Calculated properties

Calculations on Nb4FeSi3 in I4/mcm with DFT (r2SCAN) yield a formation energy of -0.64 eV per atom.
Calculations on TlEu2Br6 in P-31m with r²SCAN+rVV10 yield a formation energy of -1.86 eV per atom.
With DFT (r2SCAN), we obtain for CaIr4B4 in No. 86 a formation energy of -0.55 eV per atom.
With DFT (r2SCAN), we obtain for Sr3Pt8In in No. 160 a formation energy of -0.83 eV per atom.
Calculations on Y3MnGa3Ge2 in No. 189 with DFT (r2SCAN) yield a formation energy of -0.71 eV per atom.
Calculations on Y4RuZn in C2/c with DFT (r2SCAN) yield a formation energy of -0.29 eV per atom.
With r²SCAN+rVV10, we obtain for C14H15NO4 in No. 15 a formation energy of -0.33 eV per atom.
Calculations on CsAg3SeS in No. 156 with r²SCAN+rVV10 yield a formation energy of -0.48 eV per atom.
Calculations on Li2In2GeS6 in No. 9 with DFT (r2SCAN) yield a formation energy of -0.93 eV per atom.
Calculations on NiRh4Zn2Sn in No. 123 with DFT (r2SCAN) yield a formation energy of -0.37 eV per atom.
With r²SCAN+U, we obtain for Fr2TlVF6 in No. 166 a formation energy of -2.92 eV per atom.
Calculations on Fe3Sb2O4Br4 in No. 64 with r²SCAN+U+rVV10 yield a formation energy of -1.22 eV per atom.
Calculations on ScWMo in No. 74 with DFT (r2SCAN) yield a formation energy of 0.06 eV per atom.
With DFT (r2SCAN), we obtain for Ta2VSi6 in No. 21 a formation energy of -0.44 eV per atom.
With DFT (r2SCAN), we obtain for AgRuO4F in No. 12 a formation energy of -0.76 eV per atom.
Calculations on La6ZnSe5 in C2/m with r²SCAN+rVV10 yield a formation energy of -1.93 eV per atom.